Sr2FeNiO6 (space group P4/mmm, no. 123), shear strain of +3.38% between the [001] and [100] directions by PBE → mean distance to the nearest neighbour 2.051 Å, shortest distance from Ni to its first shell of neighbours 1.927 Å, longest distance from Ni to its first shell of neighbours 1.943 Å
Sn3Si7 (space group I-4m2), -0.75% uniaxial strain along [001] by r2SCAN → volume 23.9 Å³ per atom
ordered Cd0.25Zn0.75Te (space group Cm, no. 8) by PBEsol → lattice constant a 16.20 Å, lattice constant b 4.350 Å, lattice constant c 7.549 Å, density 5.771 g/cm³, mean distance to the nearest neighbour 2.651 Å, β of the conventional cell 117.6 °
ordered GaSe0.875S0.125 (space group P3m1, no. 156), under biaxial strain of -1.2% in the (0001) plane by PBEsol+D3(BJ) → calculated band gap 1.02 eV